Computed values

As measured, Ag3SI (β, Pm-3m) has a density of 6.86 g/cm³ (single crystal, measured density). At the PBE level, γ-silver sulfoiodide shows a density of 6.65 g/cm3, an E_compound − E_competing phases of 60 meV per atom and an E_coh of 2.48 eV per atom.
At the r²SCAN level, Ag7Ti2Li10 (I4/mmm) shows a density of 4.97 g/cm3, an E_coh of 2.49 eV per atom and a D(EF) of 0.375 per eV per atom.
At the r2SCAN+U level, TcNiBa2O6 (R-3m) shows a density of 6.49 g/cm3 and an E_compound − E_competing phases of 17 meV per atom.
At the r²SCAN level, TcCrLaSrO6 (R3) shows a density of 6.52 g/cm3 and an E_coh of 6.05 eV per atom.
According to r²SCAN, BiTlF4 (P4/mmm) has a density of 7.70 g/cm3, an E_compound − E_competing phases of 39 meV per atom and an E_coh of 3.67 eV per atom.
According to r2SCAN+U, La2TiVO6 (C2/m) has a density of 6.35 g/cm3 and an E_compound − E_competing phases of 9 meV per atom.
At the r²SCAN level, MnNiRhSn (F-43m) shows a density of 9.50 g/cm3, an E_compound − E_competing phases of 51 meV per atom, an E_coh of 4.52 eV per atom and a D(EF) of 0.83 per eV per atom.
At the HSE06 level, ZnHfP2 (P3m1) shows a density of 6.45 g/cm3 and an E_compound − E_competing phases of 132 meV per atom.
At the r²SCAN level, ZnAg5Pm (P4_2/mmc) shows a density of 9.32 g/cm3 and a D(EF) of 0.442 per eV per atom.
According to r2SCAN+rVV10, Ag3SrRa2Sb3 (P6_322) has a density of 7.17 g/cm3, an E_compound − E_competing phases of 20 meV per atom and an E_coh of 3.40 eV per atom.
According to r2SCAN+rVV10, ThCl2F2 (Cmcm) has a density of 5.94 g/cm3 and an E_coh of 5.67 eV per atom.
At the r2SCAN+rVV10 level, Pb2C2O4Cl2 (C2/m) shows a density of 5.93 g/cm3, an E_compound − E_competing phases of 43 meV per atom and an E_coh of 4.94 eV per atom.
When TiS (P63/mmc) is measured, the density is 4.46 g/cm³. At the r²SCAN level, TiS (P63/mmc) shows a density of 4.45 g/cm3, an E_compound − E_competing phases of 65 meV per atom and a D(EF) of 0.72 per eV per atom.
According to r2SCAN+U, Mn3LiO6 (C2/m) has a density of 4.15 g/cm3 and an E_compound − E_competing phases of 41 meV per atom.
At the r²SCAN level, Ru3ZnP2 (P-4m2) shows a density of 8.41 g/cm3, an E_coh of 4.87 eV per atom and a D(EF) of 0.50 per eV per atom.
According to r²SCAN, Cu10Te4S13 (I-42m) has a density of 4.78 g/cm3, an E_compound − E_competing phases of 31 meV per atom and an E_coh of 3.39 eV per atom.
Measurements on YPO4 (I41/amd) find a density of 4.31 g/cm³. At the r²SCAN level, xenotime yttrium(III) phosphate shows a density of 4.25 g/cm3, an E_compound − E_competing phases of -193 meV per atom and an E_coh of 6.45 eV per atom.
At the r²SCAN level, OsRuV2 (Fm-3m) shows a density of 12.05 g/cm3, an E_coh of 6.27 eV per atom and a D(EF) of 0.90 per eV per atom.
At the r²SCAN level, Mn6ScGe6 (P6/mmm) shows a density of 7.32 g/cm3, an E_coh of 3.88 eV per atom and a D(EF) of 0.232 per eV per atom.
When Fe2SiO4 (Fd-3m) is measured, the density is 4.85 g/cm³ (spinel). According to r2SCAN+U, gamma-iron(II) orthosilicate (Fd-3m) has a density of 4.81 g/cm3.
According to r²SCAN, AuLi4As2 (C2/m) has a density of 5.45 g/cm3, an E_compound − E_competing phases of 90 meV per atom, an E_coh of 2.80 eV per atom and a D(EF) of 0.38 per eV per atom.
At the PBE level, LiScSi (F-43m) shows a density of 2.16 g/cm3 and an E_coh of 3.82 eV per atom.
At the PBE level, CrSeCl (P3m1) shows a density of 3.60 g/cm3 and an E_coh of 3.56 eV per atom.
At the r²SCAN level, Ga11Hg7Ge7P25 (P1) shows a density of 5.36 g/cm3 and an E_compound − E_competing phases of 19 meV per atom.